Simulation summary

* otherwise H-covered Si(001)-2×1, band of the Ge-Si stretch of SiH3 bonded to Ge (mixed with the motion of the slab's own bonds; one mode per cell) at the reacting site after the step SiH3Cl(g) → SiH3* + Cl* (at neighbouring atoms of two dimers in one row (bare Ge and bare Ge)), 2.4 nm² cell: rev-vdW-DF2 (remark: the product may have lower forms) band position (harmonic approximation) 336 cm-1